{"compound": "Ru", "space_group": "P6₃/mmc, no. 194", "system": "substitutional Cu-S pair (both on Ru sites), separated by 2.99 Å, their lattice sites by 2.65 Å, 2 host atoms adjacent to both, 96-site supercell", "method": "r²SCAN", "nearest S–Ru separation [angstrom]": 2.37, "S off-site displacement [angstrom]": 0.48}